1. (1 1 2) Ni6PdSi surface [P4/mmm], slab: large: r2SCAN adsorption energy of H2O calculated with the r²SCAN functional -0.54 eV, adsorption energy of NH3 calculated with the r²SCAN functional -0.97 eV, H2O adsorption energy minus NH3 adsorption energy with the r2SCAN meta-GGA functional 0.43 eV
2. (0 0 1) ScZr4N5 surface [I4/m], slab: large: r2SCAN adsorption energy of H2O calculated with the r²SCAN functional -0.63 eV
3. (0001) beta-MoB2 surface, slab: large: r2SCAN adsorption energy of H2O calculated with the r²SCAN functional -0.62 eV, adsorption energy of NH3 calculated with the r²SCAN functional -0.88 eV, H2O adsorption energy minus NH3 adsorption energy with the r2SCAN meta-GGA functional 0.26 eV
4. Sc3Co2Si3 [Cmcm], (010) surface: r2SCAN adsorption energy of H2O calculated with the r²SCAN functional -0.97 eV, adsorption energy of NH3 calculated with the r²SCAN functional -1.07 eV, H2O adsorption energy minus NH3 adsorption energy with the r2SCAN meta-GGA functional 0.10 eV
5. (1 0 0) ZnPt2Ru3O12 surface [Cmm2]: r2SCAN adsorption energy of H2O calculated with the r²SCAN functional -1.31 eV, adsorption energy of NH3 calculated with the r²SCAN functional -2.17 eV, H2O adsorption energy minus NH3 adsorption energy with the r2SCAN meta-GGA functional 0.86 eV
6. (0 0 1) Ti2Re2Rh2AlSi2 surface [I4/mmm], slab: large: r2SCAN adsorption energy of H2O calculated with the r²SCAN functional -0.79 eV
7. CsNb3O8 [Cmcm], (010) surface: r2SCAN adsorption energy of H2O calculated with the r²SCAN functional -0.62 eV
8. Ni21Sn2B6 [Fm-3m], (100) surface, slab: large: r2SCAN adsorption energy of H2O calculated with the r²SCAN functional -0.82 eV, adsorption energy of NH3 calculated with the r²SCAN functional -1.27 eV, H2O adsorption energy minus NH3 adsorption energy with the r2SCAN meta-GGA functional 0.45 eV
9. (0001) ReIr3 surface [P6_3/mmc], slab: large: r2SCAN adsorption energy of H2O calculated with the r²SCAN functional -0.87 eV, adsorption energy of NH3 calculated with the r²SCAN functional -1.49 eV, H2O adsorption energy minus NH3 adsorption energy with the r2SCAN meta-GGA functional 0.62 eV
10. (1 1 1) Ir2Si surface [Fm-3m], slab: large: r2SCAN adsorption energy of H2O calculated with the r²SCAN functional -0.52 eV
11. (0001) CoIr4 surface [P6_3/mmc], slab: large: r2SCAN adsorption energy of H2O calculated with the r²SCAN functional -0.49 eV
12. (1 1 0) Ir5Al8 surface [Pm-3m], slab: large: r2SCAN adsorption energy of H2O calculated with the r²SCAN functional -0.76 eV